Within r2SCAN+rVV10 with HSE06 band edges, Al at an interstitial site (Alᵢ) in As₂Se₃ (C2/m) (with the pure elements as reservoirs) (remark: a lower state may be missing; not checked against measurements) is found to have a ΔHf (EF = E_VBM + Eg/2) of -0.97 eV and a ground-state defect charge for EF − EV = Eg/2 of 1 e. Interstitial P in cubic Sc2O3 (Ia-3) (with the pure elements as reservoirs) was studied in r2SCAN with HSE06 band edges (remark: a lower state may be missing; an unsure finite-size correction; not checked against measurements), where its ΔHf (EF = E_VBM + Eg/2) equals 3.48 eV and its ground-state defect charge for EF − EV = Eg/2 equals 3 e. Within rev-vdW-DF2 with HSE06 band edges, F incorporated on the O sublattice (FO) in α-quartz GeO₂ (P3₁21) (with the pure elements as reservoirs) (remark: not checked against measurements) is found to have a ΔHf (EF = E_VBM + Eg/2) of -0.62 eV and a ground-state defect charge for EF − EV = Eg/2 of 1 e. Within HSE, Sc incorporated on the Ga sublattice (ScGa) in zinc-blende GaAs (F4̄3m) (with the pure elements as reservoirs) (remark: a hybrid suits this metal reservoir poorly; not checked against measurements) is found to have a ΔHf (EF = E_VBM + Eg/2) of -0.56 eV, a ground-state defect charge for EF − EV = Eg/2 of 0.00 e and a formation energy E_f of the defect with charge 0 for a Fermi level at the top of the valence band of -0.56 eV. W incorporated on the In sublattice (WIn) in zinc-blende InP (with the pure elements as reservoirs) was studied in r2SCAN+rVV10 with HSE06 band edges (remark: not checked against measurements), where its ΔHf (EF = E_VBM + Eg/2) equals 2.36 eV and its ground-state defect charge for EF − EV = Eg/2 equals 1 e. Te incorporated on the Ge sublattice (TeGe) in ordered Ge₀.₂₅Si₀.₇₅ (P4̄m2) (an ordered alloy, with the pure elements as reservoirs) was studied in HSE (remark: not checked against measurements), where its ΔHf (EF = E_VBM + Eg/2) equals 1.73 eV, its ground-state defect charge for EF − EV = Eg/2 equals 2 e, its formation energy E_f of the defect with charge +2 for a Fermi level at the top of the valence band equals 0.81 eV and its formation energy E_f of the defect with charge +1 for a Fermi level at the top of the valence band equals 1.37 eV. Within HSE, Bi incorporated on the Ge sublattice (BiGe) in rhombohedral GeTe (with the pure elements as reservoirs) (remark: not checked against measurements) is found to have a ΔHf (EF = E_VBM + Eg/2) of 0.27 eV, a ground-state defect charge for EF − EV = Eg/2 of 1 e and a formation energy E_f of the defect with charge +1 for a Fermi level at the top of the valence band of -0.10 eV. Cl at an interstitial site (Clᵢ) in β-SiC (with the pure elements as reservoirs) was studied in r2SCAN with HSE06 band edges (remark: a lower state may be missing; not checked against measurements), where its ΔHf (EF = E_VBM + Eg/2) equals 8.23 eV and its ground-state defect charge for EF − EV = Eg/2 equals 1 e. Sc incorporated on the Zr sublattice (ScZr) in tetragonal ZrO₂ (with the pure elements as reservoirs) was studied in r2SCAN with HSE06 band edges (remark: not checked against measurements), where its ΔHf (EF = E_VBM + Eg/2) equals 0.93 eV and its ground-state defect charge for EF − EV = Eg/2 equals -1 e. Vanadium incorporated on the In sublattice in wurtzite InN (with the pure elements as reservoirs) was studied in r2SCAN with HSE06 band edges (remark: an unsure finite-size correction; not checked against measurements), where its ΔHf (EF = E_VBM + Eg/2) equals -3.92 eV and its ground-state defect charge for EF − EV = Eg/2 equals 2 e. Within rev-vdW-DF2 with HSE06 band edges, interstitial P in 2H-WS2 (P63/mmc) (with the pure elements as reservoirs) (remark: a lower state may be missing; not checked against measurements) is found to have a ΔHf (EF = E_VBM + Eg/2) of 3.03 eV and a ground-state defect charge for EF − EV = Eg/2 of -1 e. La incorporated on the Ga sublattice (LaGa) in wurtzite GaN (with the pure elements as reservoirs) was studied in r2SCAN with HSE06 band edges (remark: not converged with the cell's size; not checked against measurements), where its ΔHf (EF = E_VBM + Eg/2) equals 0.54 eV and its ground-state defect charge for EF − EV = Eg/2 equals 0.00 e. Y incorporated on the Ga sublattice (YGa) in CuAu-ordered Ga₀.₅Al₀.₅As (P4̄m2) (an ordered alloy, with the pure elements as reservoirs) was studied in HSE (remark: a hybrid suits this metal reservoir poorly; not checked against measurements), where its ΔHf (EF = E_VBM + Eg/2) equals -0.50 eV, its ground-state defect charge for EF − EV = Eg/2 equals 0.00 e and its formation energy E_f of the defect with charge 0 for a Fermi level at the top of the valence band equals -0.50 eV. Within r2SCAN+rVV10 with HSE06 band edges, Cl incorporated on the Te sublattice (ClTe) in rhombohedral Sb₂Te₃ (R3̄m) (on the 3a site with 6 Sb neighbours at a mean 3.17 Å, with the pure elements as reservoirs) (remark: an unsure finite-size correction; not checked against measurements) is found to have a ΔHf (EF = E_VBM + Eg/2) of -0.84 eV and a ground-state defect charge for EF − EV = Eg/2 of 1 e. Pb incorporated on the Si sublattice (PbSi) in β-Si₃N₄ (P6₃/m) (with the pure elements as reservoirs) was studied in rev-vdW-DF2 with HSE06 band edges (remark: not converged with the cell's size; not checked against measurements), where its ΔHf (EF = E_VBM + Eg/2) equals 7.27 eV and its ground-state defect charge for EF − EV = Eg/2 equals 0.00 e. Mo at an interstitial site (Moᵢ) in wurtzite CdSe (P6₃mc) (with the pure elements as reservoirs) was studied in r2SCAN+rVV10 with HSE06 band edges (remark: a lower state may be missing; an unsure finite-size correction; not checked against measurements), where its ΔHf (EF = E_VBM + Eg/2) equals 2.67 eV and its ground-state defect charge for EF − EV = Eg/2 equals 3 e.